r2SCAN predicts that the Nb3S5 (001) surface [P1] (outermost layer S, subsurface S, Nb, S, S, Nb and 2 S) has a vacuum work function of 5.49 eV.
r²SCAN+rVV10 with HSE06 band edges predicts that a Mg-on-Cu substitution in Cu2ZrTe3 [C2/m] (4i site at (0.05, 0, 0.15), under the growth conditions most favorable for the defect) has a defect formation energy at the valence band maximum (q = +1) of 0.88 eV and a defect formation energy at the valence band maximum (q = 0) of 1.12 eV.
r²SCAN+U gives a disordered solid solution of FexAl1−xBO3 (x = 0.75) [R-3c] an E_form of -2.40 eV per atom.
r2SCAN gives a single phosphorus impurity atom in η-AuSn4 [Ccce] (remark: it replaces Sn; with a chemical potential of 0.0 eV for the replaced atom) an enthalpy of solution from the pure element of 0.58 eV.
r²SCAN+rVV10 with HSE06 band edges gives a N-on-Se substitution in Rb2CuTaSe4 [Fddd] (in the growth regime where the defect forms most readily) (remark: further charges may be stable) a defect formation energy at the valence band maximum (q = 0) of 2.36 eV and a defect formation energy at the valence band maximum (q = -1) of 3.60 eV.
r²SCAN+rVV10 predicts that the HfS3 (10-1) surface [P21/m] (outermost layer S, subsurface 2 S) has a vertical relaxation of surface sulfur (negative towards the centre of the slab) of 0.04 Å.
r2SCAN predicts that Nb2VO6 [P42/mnm] has an average volume per atom of 11.4 Å³/atom.
r²SCAN with HSE06 band edges gives interstitial O in Rb2Cd(SeO3)2 [R-3m] (remark: further charges may be stable) a (-/0) defect level above the top of the valence band of 3.94 eV, a (-/0) defect level below the bottom of the conduction band of 1.50 eV, a (2-/-) defect level above the top of the valence band of 4.12 eV and a (2-/-) defect level below the bottom of the conduction band of 1.33 eV.